Relaxed structures from a DFT study of Al(CH3)3 adsorbed on Al-terminated RuAl(100) precovered with 14.9 F per nm²

They can include metastable forms and reference structures, such as a clean host or a free molecule. Learned potentials proposed many of the starting structures, and made any amorphous part.

A slab (Al49C3F16H9Ru36), relaxed in rev-vdW-DF2 with the first 48 atoms held:
113
Lattice="10.7907 0 0 -4.1503 9.9606 0 0 0 27.5" pbc="T T F"
Al 0 0 6
Al 4.15 0.83 6
Al 8.3 1.66 6
Al 1.66 2.49 6
Al 5.81 3.32 6
Al -0.83 4.15 6
Al 3.32 4.98 6
Al 7.471 5.81 6
Al 0.83 6.64 6
Al 4.98 7.471 6
Al -1.66 8.3 6
Al 2.49 9.131 6
Ru 2.075 0.415 7.496
Ru 6.225 1.245 7.496
Ru -0.415 2.075 7.496
Ru 3.735 2.905 7.496
Ru 7.886 3.735 7.496
Ru 1.245 4.565 7.496
Ru 5.395 5.395 7.496
Ru -1.245 6.225 7.496
Ru 2.905 7.056 7.496
Ru 7.055 7.886 7.496
Ru 0.415 8.716 7.496
Ru 4.565 9.546 7.496
Al 0 0 8.993
Al 4.15 0.83 8.993
Al 8.3 1.66 8.993
Al 1.66 2.49 8.993
Al 5.81 3.32 8.993
Al -0.83 4.15 8.993
Al 3.32 4.98 8.993
Al 7.471 5.81 8.993
Al 0.83 6.64 8.993
Al 4.98 7.471 8.993
Al -1.66 8.3 8.993
Al 2.49 9.131 8.993
Ru 2.075 0.415 10.489
Ru 6.225 1.245 10.489
Ru -0.415 2.075 10.489
Ru 3.735 2.905 10.489
Ru 7.886 3.735 10.489
Ru 1.245 4.565 10.489
Ru 5.395 5.395 10.489
Ru -1.245 6.225 10.489
Ru 2.905 7.056 10.489
Ru 7.055 7.886 10.489
Ru 0.415 8.716 10.489
Ru 4.565 9.546 10.489
Al -0.857 4.131 11.896
Al 0.809 6.654 11.901
Al 2.497 9.163 11.897
Al 10.756 0.023 11.987
Al 4.192 0.819 11.986
Al 8.323 1.645 12.023
Al 1.681 2.56 11.971
Al 5.865 3.284 12.004
Al 3.273 5.011 12.024
Al 7.497 5.776 11.986
Al 4.924 7.424 11.97
Al -1.625 8.277 12.032
Ru 2.073 0.479 13.396
Ru 6.995 7.863 13.396
Ru 6.288 1.165 13.537
Ru -0.347 2.159 13.461
Ru 3.764 2.904 13.453
Ru 7.984 3.708 13.536
Ru 1.068 4.666 13.496
Ru 5.407 5.369 13.452
Ru -1.16 6.104 13.523
Ru 2.744 7.179 13.496
Ru 0.558 8.683 13.522
Ru 4.514 9.45 13.461
Al 5.832 3.307 14.888
Al 3.293 4.998 14.915
Al -1.762 8.368 14.899
Al -4.084 9.917 14.897
Al 4.083 0.851 15.001
Al 7.426 5.864 15.001
Al 8.444 1.563 15.207
Al 1.863 2.641 15.199
Al 4.92 7.225 15.198
Al 0.533 6.839 15.436
Al -0.97 4.224 15.666
Al 2.369 9.233 15.665
F -2.951 9.161 16.136
F 9.823 0.645 16.174
F 2.789 1.441 16.238
F 0.361 2.951 16.173
F 6.382 6.83 16.238
F 4.056 8.493 16.172
F 2.621 3.976 16.254
F 3.977 6.013 16.252
F -0.837 7.752 16.328
F 4.983 0.113 16.398
F 7.31 0.762 16.407
F 8.748 2.92 16.403
F 8.451 5.317 16.4
F 0.193 5.411 16.522
F 1.721 7.702 16.521
F 5.798 3.34 16.659
H 3.148 3.028 18.623
Al 5.73 3.382 18.638
H 4.924 5.862 18.637
H 3.982 1.443 18.654
H 6.716 5.799 18.658
H 7.365 1.352 18.873
H 8.279 2.89 18.94
C 4.007 2.476 19.031
C 5.798 5.329 19.039
C 7.347 2.389 19.239
H 3.902 2.44 20.128
H 5.791 5.428 20.137
H 7.31 2.364 20.341

A slab (Al49C3F16H9Ru36), relaxed in rev-vdW-DF2 with the first 48 atoms held:
113
Lattice="10.7907 0 0 -4.1503 9.9606 0 0 0 27.5" pbc="T T F"
Al 0 0 6
Al 4.15 0.83 6
Al 8.3 1.66 6
Al 1.66 2.49 6
Al 5.81 3.32 6
Al -0.83 4.15 6
Al 3.32 4.98 6
Al 7.471 5.81 6
Al 0.83 6.64 6
Al 4.98 7.471 6
Al -1.66 8.3 6
Al 2.49 9.131 6
Ru 2.075 0.415 7.496
Ru 6.225 1.245 7.496
Ru -0.415 2.075 7.496
Ru 3.735 2.905 7.496
Ru 7.886 3.735 7.496
Ru 1.245 4.565 7.496
Ru 5.395 5.395 7.496
Ru -1.245 6.225 7.496
Ru 2.905 7.056 7.496
Ru 7.055 7.886 7.496
Ru 0.415 8.716 7.496
Ru 4.565 9.546 7.496
Al 0 0 8.993
Al 4.15 0.83 8.993
Al 8.3 1.66 8.993
Al 1.66 2.49 8.993
Al 5.81 3.32 8.993
Al -0.83 4.15 8.993
Al 3.32 4.98 8.993
Al 7.471 5.81 8.993
Al 0.83 6.64 8.993
Al 4.98 7.471 8.993
Al -1.66 8.3 8.993
Al 2.49 9.131 8.993
Ru 2.075 0.415 10.489
Ru 6.225 1.245 10.489
Ru -0.415 2.075 10.489
Ru 3.735 2.905 10.489
Ru 7.886 3.735 10.489
Ru 1.245 4.565 10.489
Ru 5.395 5.395 10.489
Ru -1.245 6.225 10.489
Ru 2.905 7.056 10.489
Ru 7.055 7.886 10.489
Ru 0.415 8.716 10.489
Ru 4.565 9.546 10.489
Al 1.668 2.471 11.928
Al -0.833 4.199 11.866
Al 5.001 7.471 11.928
Al 2.444 9.115 11.866
Al 10.768 0.015 12.018
Al 4.167 0.831 11.975
Al 8.332 1.639 11.954
Al 5.868 3.282 12.024
Al 3.27 5.014 12.003
Al 7.476 5.795 11.975
Al 0.814 6.651 12.035
Al -1.659 8.3 12.043
Ru 3.727 2.902 13.41
Ru 5.395 5.404 13.41
Ru 2.101 0.485 13.524
Ru 6.32 1.116 13.483
Ru -0.407 2.308 13.496
Ru 8.041 3.698 13.483
Ru 1.147 4.468 13.474
Ru -1.293 6.14 13.52
Ru 2.957 7.183 13.474
Ru 7.001 7.835 13.524
Ru 0.475 8.792 13.52
Ru 4.354 9.449 13.496
Al 10.749 0.028 14.724
Al 5.852 3.292 14.874
Al 3.301 4.993 14.893
Al -1.669 8.306 14.867
Al 0.854 6.624 14.961
Al 4.168 1 15.228
Al 7.32 5.729 15.228
Al 8.52 1.514 15.275
Al 1.782 2.563 15.304
Al 4.96 7.33 15.303
Al -0.807 4.173 15.704
Al 2.478 9.102 15.705
F 9.949 0.561 16.227
F 5.061 2.327 16.194
F 2.725 3.891 16.216
F 6.439 4.394 16.194
F 4.097 5.949 16.216
F 2.694 1.336 16.347
F -2.076 5.388 16.337
F 0.323 5.494 16.332
F 6.443 6.96 16.347
F 1.694 7.55 16.331
F 0.868 9.805 16.338
F 7.329 0.731 16.404
F 8.786 2.915 16.403
F 0.433 2.986 16.458
F 4.05 8.413 16.457
F -1.628 8.277 16.633
H 0.834 0.539 18.372
H 6.471 9.019 18.375
Al -1.795 8.388 18.604
H 4.183 0.289 18.801
H 7.936 6.002 18.791
C -3.425 9.494 18.807
H -1.063 5.9 18.861
H 0.788 8.622 18.852
C -1.942 6.485 19.171
C -0.078 9.22 19.172
H -3.611 9.623 19.886
H -1.983 6.477 20.273
H -0.079 9.25 20.274

A slab (Al49C3F16H9Ru36), relaxed in rev-vdW-DF2 with the first 48 atoms held:
113
Lattice="10.7907 0 0 -4.1503 9.9606 0 0 0 27.5" pbc="T T F"
Al 0 0 6
Al 4.15 0.83 6
Al 8.3 1.66 6
Al 1.66 2.49 6
Al 5.81 3.32 6
Al -0.83 4.15 6
Al 3.32 4.98 6
Al 7.471 5.81 6
Al 0.83 6.64 6
Al 4.98 7.471 6
Al -1.66 8.3 6
Al 2.49 9.131 6
Ru 2.075 0.415 7.496
Ru 6.225 1.245 7.496
Ru -0.415 2.075 7.496
Ru 3.735 2.905 7.496
Ru 7.886 3.735 7.496
Ru 1.245 4.565 7.496
Ru 5.395 5.395 7.496
Ru -1.245 6.225 7.496
Ru 2.905 7.056 7.496
Ru 7.055 7.886 7.496
Ru 0.415 8.716 7.496
Ru 4.565 9.546 7.496
Al 0 0 8.993
Al 4.15 0.83 8.993
Al 8.3 1.66 8.993
Al 1.66 2.49 8.993
Al 5.81 3.32 8.993
Al -0.83 4.15 8.993
Al 3.32 4.98 8.993
Al 7.471 5.81 8.993
Al 0.83 6.64 8.993
Al 4.98 7.471 8.993
Al -1.66 8.3 8.993
Al 2.49 9.131 8.993
Ru 2.075 0.415 10.489
Ru 6.225 1.245 10.489
Ru -0.415 2.075 10.489
Ru 3.735 2.905 10.489
Ru 7.886 3.735 10.489
Ru 1.245 4.565 10.489
Ru 5.395 5.395 10.489
Ru -1.245 6.225 10.489
Ru 2.905 7.056 10.489
Ru 7.055 7.886 10.489
Ru 0.415 8.716 10.489
Ru 4.565 9.546 10.489
Al -0.003 0.048 11.866
Al 5.831 3.321 11.928
Al 3.274 4.965 11.866
Al -1.652 8.281 11.928
Al 4.1 0.863 12.003
Al 8.306 1.645 11.975
Al 1.644 2.501 12.035
Al -0.829 4.15 12.043
Al 7.448 5.825 12.018
Al 0.847 6.641 11.975
Al 5.011 7.45 11.954
Al 2.548 9.092 12.024
Ru 6.225 1.254 13.41
Ru 0.407 8.712 13.41
Ru 1.977 0.318 13.474
Ru -0.463 1.99 13.519
Ru 3.787 3.032 13.473
Ru 7.831 3.684 13.524
Ru 1.306 4.642 13.52
Ru 5.184 5.299 13.496
Ru -1.218 6.295 13.524
Ru 3 6.926 13.484
Ru 7.064 8.117 13.495
Ru 4.721 9.508 13.483
Al 7.429 5.838 14.724
Al 4.131 0.843 14.893
Al -0.839 4.156 14.867
Al 2.532 9.103 14.874
Al 1.684 2.474 14.961
Al 8.15 1.579 15.228
Al 0.849 6.81 15.229
Al 5.79 3.181 15.303
Al 5.2 7.325 15.275
Al -1.537 8.373 15.304
Al 0.024 0.023 15.704
Al 3.308 4.953 15.706
F 7.269 0.244 16.193
F 4.927 1.8 16.215
F 6.63 6.372 16.227
F 1.742 8.138 16.194
F -0.594 9.701 16.216
F 9.545 1.238 16.336
F 1.153 1.344 16.334
F 7.273 2.811 16.347
F 2.525 3.4 16.33
F 1.699 5.656 16.343
F -0.625 7.146 16.347
F 4.01 6.542 16.405
F 5.466 8.726 16.402
F 4.88 4.264 16.457
F -2.887 8.797 16.457
F -0.8 4.123 16.634
H 7.312 4.917 18.378
H -2.442 6.375 18.37
Al -0.969 4.229 18.604
H 8.695 1.872 18.774
H 1.619 4.39 18.84
C 8.218 5.373 18.808
H 0.909 6.038 18.822
H -0.308 1.721 18.874
C 9.614 2.33 19.169
C 0.771 5.006 19.176
H 8.036 5.508 19.887
H 9.555 2.325 20.27
H 0.779 5.016 20.278

A slab (Al49C3F16H9Ru36), relaxed in rev-vdW-DF2 with the first 48 atoms held:
113
Lattice="10.7907 0 0 -4.1503 9.9606 0 0 0 27.5" pbc="T T F"
Al 0 0 6
Al 4.15 0.83 6
Al 8.3 1.66 6
Al 1.66 2.49 6
Al 5.81 3.32 6
Al -0.83 4.15 6
Al 3.32 4.98 6
Al 7.471 5.81 6
Al 0.83 6.64 6
Al 4.98 7.471 6
Al -1.66 8.3 6
Al 2.49 9.131 6
Ru 2.075 0.415 7.496
Ru 6.225 1.245 7.496
Ru -0.415 2.075 7.496
Ru 3.735 2.905 7.496
Ru 7.886 3.735 7.496
Ru 1.245 4.565 7.496
Ru 5.395 5.395 7.496
Ru -1.245 6.225 7.496
Ru 2.905 7.056 7.496
Ru 7.055 7.886 7.496
Ru 0.415 8.716 7.496
Ru 4.565 9.546 7.496
Al 0 0 8.993
Al 4.15 0.83 8.993
Al 8.3 1.66 8.993
Al 1.66 2.49 8.993
Al 5.81 3.32 8.993
Al -0.83 4.15 8.993
Al 3.32 4.98 8.993
Al 7.471 5.81 8.993
Al 0.83 6.64 8.993
Al 4.98 7.471 8.993
Al -1.66 8.3 8.993
Al 2.49 9.131 8.993
Ru 2.075 0.415 10.489
Ru 6.225 1.245 10.489
Ru -0.415 2.075 10.489
Ru 3.735 2.905 10.489
Ru 7.886 3.735 10.489
Ru 1.245 4.565 10.489
Ru 5.395 5.395 10.489
Ru -1.245 6.225 10.489
Ru 2.905 7.056 10.489
Ru 7.055 7.886 10.489
Ru 0.415 8.716 10.489
Ru 4.565 9.546 10.489
Al -0.859 4.159 11.928
Al 0.786 6.617 11.903
Al 2.497 9.152 11.88
Al -0.015 0.041 12.002
Al 4.2 0.815 11.984
Al 8.349 1.673 11.978
Al 1.677 2.534 11.971
Al 5.842 3.272 12.011
Al 3.286 4.991 12.01
Al 7.496 5.775 11.989
Al 4.915 7.446 11.984
Al -1.63 8.307 12.034
Ru -0.382 2.167 13.437
Ru 1.146 4.647 13.443
Ru 5.395 5.376 13.43
Ru 6.996 7.868 13.385
Ru 2.093 0.495 13.478
Ru 6.398 1.149 13.532
Ru 3.735 2.884 13.505
Ru 7.967 3.713 13.549
Ru -1.216 6.16 13.541
Ru 2.724 7.149 13.485
Ru 0.573 8.615 13.494
Ru 4.499 9.498 13.47
Al 4.231 0.783 14.814
Al 5.809 3.296 14.886
Al 3.309 4.964 14.935
Al -1.785 8.409 14.938
Al -4.101 9.919 14.896
Al 7.345 5.882 15.018
Al 4.84 7.254 15.168
Al 8.389 1.638 15.325
Al 1.956 2.506 15.313
Al 0.494 6.872 15.442
Al -1.149 4.375 15.642
F 0.248 3.074 15.694
Al 2.347 9.316 15.707
F 9.829 0.728 16.165
F 3.909 6.038 16.25
F 6.281 6.857 16.22
F 4.019 8.535 16.165
F -3.062 9.073 16.158
F 2.523 3.992 16.261
F 4.893 0.22 16.39
F -0.853 7.801 16.356
F 7.297 0.794 16.54
F 8.771 2.996 16.493
F 0.133 5.429 16.502
F 8.342 5.415 16.464
F 1.675 7.782 16.521
F 5.793 3.419 16.565
F 2.158 1.544 16.795
H -0.404 2.208 18.578
H 0.578 3.702 18.634
Al 2.118 1.613 18.744
H 4.705 1.948 18.72
H 3.859 3.531 18.734
H -1.164 9.121 18.75
H -2.951 9.16 18.866
C 0.48 2.68 19.036
C 3.864 2.512 19.147
C -2.02 9.637 19.209
H 0.273 2.78 20.114
H 3.975 2.559 20.241
H -1.947 9.527 20.302
